Simulation summary

Within HSE06-D3(BJ)//r²SCAN+rVV10, SiH4 adsorbed on dried a-SiO2 substrate with strained Si exposed at the surface and free OH at 1.4 groups/nm² (1.45 nm² of surface per supercell) (remark: not checked against measurements; one patch of a glass that a learned potential made; the slab has a lower form) is found to have a molecular adsorption energy (negative if bound) of -0.40 eV.
Within r²SCAN+rVV10, RuO4 adsorbed on a full inhibitor layer of isopropanol (bound by iPrOH → C3H7O* + ½ H2; 3.8 per nm²) on bare Ru(0001) slab (1.57 nm² of surface per supercell) (remark: not checked against measurements; the inhibitors move aside, over an unknown barrier) is found to have a molecular adsorption energy (negative if bound) of -4.68 eV.
MoO2Cl2 adsorbed on a full inhibitor layer of bis(dimethylamino)dimethylsilane (bound by SiMe2(NMe2)2 → SiC4H12N* + C2H6N*; 1.3 per nm²) on bare W(110) slab (1.48 nm² of surface per supercell) was studied in optB88-vdW//r²SCAN+rVV10 (remark: not checked against measurements), where its molecular adsorption energy (negative if bound) equals -2.95 eV.
Within optB88-vdW//r²SCAN+rVV10, tetrakis(dimethylamido)hafnium adsorbed on a full inhibitor layer of butyltrihydroxysilane (bound by Si(nBu)(OH)3 + NH2* → SiC4H11O3* + NH3; 3.4 per nm²) on amorphous Si3N4 with 4.3 NH2 and 4.3 NH per nm² (1.16 nm² cell) (remark: not checked against measurements; one patch of a glass that a learned potential made; the slab has a lower form) is found to have a molecular adsorption energy (negative if bound) of -1.08 eV.